Calculated properties

Compound & Symmetry & Case & Functional & Remark & Result \\
\hline
Na3Ge3TaSi2O14 & P321 & - & DFT-HSE06 & - & theoretical smallest direct band-gap energy E$_{g}$,dir 4.93 eV; theoretical band gap including spin-orbit coupling 4.68 eV \\
trigonal BSCl & P3m1, No. 156 & - & optB86b-vdW & - & theoretical band-gap energy 2.6 eV \\
BaCuSi & P213 & - & r²SCAN+rVV10 & - & elastic shear modulus 26 GPa; modulus of elasticity 69 GPa \\
orthorhombic hafnium aluminum nitride Hf$_{3}$AlN & Cmcm, No. 63 & (130) face & DFT-r2SCAN & on (130), with the saddle 0.70 eV below the gas & dissociative adsorption barrier of gas-phase H$_{2}$O (r2SCAN) 0.00 eV \\
rhombohedral Sr-Cu-Al compound SrCu$_{9}$Al$_{4}$ & R3c, No. 161 & - & DFT-r2SCAN & - & E$_{f}$ -0.2 eV atom⁻¹ \\
Mg3Zn12AlOF31 & Cm & - & r²SCAN+rVV10 & - & volume per atom 11 Å³ per atom \\
orthorhombic MgZnSiO$_{4}$ & Imma, No. 74 & - & DFT-r2SCAN & - & volume per atom 10 Å³ per atom \\
orthorhombic Ta-Pt-Al compound TaPtAl & Imma, No. 74 & neutral Al monovacancy ($\mathrm{V_{Al}}$) & DFT-r2SCAN & - & change in total supercell magnetisation on introducing a vacancy 0.73 μB \\
orthorhombic barium hafnium selenide BaHfSe$_{3}$ & Pnma, No. 62 & - & r²SCAN+rVV10 & - & theoretical band-gap energy 0.7 eV \\
Bi2WO6 & C2/m & (20-1) surface & r²SCAN+rVV10 & - & electron affinity (semilocal DFT) 4.64 eV; ionisation potential from a semi-local functional 6.99 eV \\
monoclinic Mg$_{8}$Mo$_{16}$O$_{31}$N & Cm, No. 8 & - & r²SCAN+U & - & magnetic moment per atom 0.1 μ_B/atom \\
monoclinic Mg$_{2}$ScO$_{2}$(BO$_{3}$) & P2/m, No. 10 & - & DFT-HSE06 & - & theoretical band-gap energy 5.2 eV \\